{"formula": "splitting of AlH₃(N(CH₃)₃)* into AlH₃* and N(CH₃)₃* on the Mo(110) surface precovered with 5.3 Br per nm²", "case": "1.12 nm² of surface per periodic cell", "xc": "RPBE//rev-vdW-DF2", "remark": "the layer rearranges into a higher form than its reference, and a lower one may exist; it may split as it lands; only an estimate, as no saddle converged", "activation energy from the adsorbed reactant [eV]": 1.28}
{"formula": "formation of Ir(CH₂CHCH₂)₂* and CH₂CHCH₂* from Ir(CH₂CHCH₂)₃* on iridium (111) precovered with NH at an areal density of 3.7 × 10¹⁴ cm⁻²", "case": "1.61 nm² of surface per periodic cell", "xc": "r²SCAN+rVV10//rev-vdW-DF2", "remark": "the same calculation in rev-vdW-DF2 missed its lab check on clean surfaces' barriers; the layer rearranges into a lower form than its reference; counts from the reactant's rearranged layer; the top may be too high, as its layer is in a higher form than the reactant's; the search may have missed a lower arrangement of the layer; DFT didn't follow the whole path; the saddle is mainly another motion than the bond's breaking", "activation energy from the adsorbed reactant [eV]": 0.89}
{"formula": "the reaction CHCHO* → C2H2* + O* on Rh(100)", "xc": "r²SCAN+rVV10//rev-vdW-DF2", "remark": "the same calculation in rev-vdW-DF2 missed its lab check", "activation energy from the adsorbed reactant [eV]": 1.21}
{"formula": "Ti(C₆H₆)₂* splitting into Ti(C₆H₆)* and C₆H₆* on the (111) facet of C54-TiSi₂, Si-terminated, with 5.5 I per nm² preadsorbed", "case": "1.82 nm² of surface per periodic cell", "xc": "rev-vdW-DF2", "remark": "this method missed its lab check on clean surfaces' barriers; DFT didn't follow the whole path", "activation energy from the adsorbed reactant [eV]": 0.36, "transition-state energy relative to the gas-phase reactant [eV]": -0.81}
{"formula": "the reaction CH3CHCH* → CH3CCH* + H* on Al-terminated Ni2Al3(10-11)", "xc": "RPBE//rev-vdW-DF2", "activation energy from the adsorbed reactant [eV]": 0.55}
{"formula": "the reaction CH3OH* → CH2OH* + H* on Ru(0001) precovered with 11.8 O per nm²", "case": "1.02 nm² cell", "xc": "rev-vdW-DF2", "remark": "this method missed its lab check on clean surfaces' barriers; the barrier may be too high, as the path starts above the reactants' lowest state", "activation energy from the adsorbed reactant [eV]": 1.26, "E_a,rev (from separately adsorbed products) [eV]": 0.60, "transition-state energy relative to the gas-phase reactant [eV]": 0.53, "change in apparent activation energy relative to the clean surface, both measured from the gas phase [eV]": 0.64}
{"formula": "the reaction SiH2CH3* → CH3* + SiH2* on Pt(111)", "xc": "rev-vdW-DF2", "remark": "this method missed its lab check; the path may rise further; only an estimate, as no saddle converged; further bonds break past the saddle", "activation energy from the adsorbed reactant [eV]": 0.01}
{"formula": "SiCl₂F* → SiCl₂* + F* on Si-terminated HfSi(210) (b < c < a)", "xc": "rev-vdW-DF2", "remark": "this method missed its lab check", "activation energy from the adsorbed reactant [eV]": 0.58}
{"formula": "surface reaction Mo(NH)(PF₃)₂(ads) → Mo(NH)(PF₃)(ads) + PF₃(ads) on Mo/N-terminated β-Mo₂N(001)", "xc": "optB88-vdW//rev-vdW-DF2", "remark": "the same calculation in rev-vdW-DF2 missed its lab check; only an estimate, as no saddle converged", "activation energy from the adsorbed reactant [eV]": 0.48}
{"formula": "reaction Ru(chd)(CO)3* → Ru(cyclo[CH2CHCHCHCHCH])(CO)3* + H* on Al-terminated RuAl(100) precovered with 1.9 CH3CH(CH2)CH3 per nm²", "case": "1.61 nm² cell, chd: 1,3-cyclohexadiene", "xc": "optB88-vdW//rev-vdW-DF2", "remark": "the same calculation in rev-vdW-DF2 missed its lab check on clean surfaces' barriers", "activation energy from the adsorbed reactant [eV]": 1.23}
{"formula": "fragmentation of adsorbed CH₃CNCH(CH₂)CH₂ into CH₂CH(CH₂)N and CH₃C adspecies on Al-terminated NiAl(100)", "xc": "RPBE//rev-vdW-DF2", "activation energy from the adsorbed reactant [eV]": 0.67}
{"formula": "dissociation of adsorbed CH₃CHOH into adsorbed CH₃CHO and H on Ni(111)", "xc": "rev-vdW-DF2", "remark": "this method missed its lab check", "activation energy from the adsorbed reactant [eV]": 0.66}
{"formula": "decomposition of chemisorbed or physisorbed CH₃CHNHCH₃ to surface-bound CH₃CNHCH₃ and H on Co/Si-terminated CoSi₂(110)", "xc": "optB88-vdW//rev-vdW-DF2", "remark": "the same calculation in rev-vdW-DF2 missed its lab check", "activation energy from the adsorbed reactant [eV]": 1.26}
{"formula": "reaction Ti(CH3)(Cp)* → Ti(Cp)* + CH3* on Si/Ti-terminated Ti5Si3(0001)", "xc": "optB88-vdW//rev-vdW-DF2", "remark": "the same calculation in rev-vdW-DF2 missed its lab check; the program warned about an electronic state", "activation energy from the adsorbed reactant [eV]": 0.60}
{"formula": "reaction of adsorbed Hf(NH₂)Br₃ to give adsorbed Hf(HBr)(NH)Br₂ on a slab of HfN(100) terminated by Hf/N", "xc": "rev-vdW-DF2", "remark": "this method missed its lab check", "activation energy from the adsorbed reactant [eV]": 3.06}
{"formula": "the reaction Al(Me-amd)Cl2* → Al(Me-amd)Cl* + Cl* on Al/Cu-terminated η2-CuAl(001) (axes b < c < a)", "case": "Me-amd: N,N'-dimethylacetamidinate", "xc": "RPBE//rev-vdW-DF2", "activation energy from the adsorbed reactant [eV]": 0.48, "transition-state energy relative to the gas-phase reactant [eV]": -0.11}